DFT results

## low-density amorphous InGaZnO₄ (4.75 g/cm³), O atom (bonded to 2 In and 1 Ga; 3.48 Å from the defect) at an O vacancy holding one H (charge +1; as H on metal; the missing O was bonded to 2 In and 1 Ga; nearest metals Ga at 1.8 Å, In at 2.3 Å, In at 2.7 Å, Zn at 3.2 Å and In at 3.5 Å)
r2SCAN results
remark: such values missed their lab check; a learned potential made the glass
¹⁷O quadrupolar coupling constant C_Q: 4.73 MHz
asymmetry parameter of the nuclear quadrupole interaction: 0.69